First-principles data

Crystal & Space group & Case & Theory & Strain normal to the plane (at 1.4% shear strain) [%] & Strain normal to the plane (at 3.5% shear strain) [%] & Strain normal to the plane (at 7% shear strain) [%] & Strain normal to the plane (at 10.5% shear strain) [%] & Strain normal to the plane (at 14% shear strain) [%] & Strain normal to the plane (at 17.5% shear strain) [%] \\
\hline
SiC & F$\bar{4}$3m & sheared along [100] on (001), cell otherwise free to relax & r2SCAN meta-GGA & 0.0 & 0.1 & 0.5 & 1.2 & 2.0 & 3.1 \\
IrAl$_{3}$ & P6$_{3}$/mmc & Na$_{3}$As-type, (0001)[$\bar{1}$2$\bar{1}$0] shear, other stress components relaxed & r2SCAN meta-GGA & 0.0 & 0.0 & 0.0 & 0.0 & 0.0 & 0.0 \\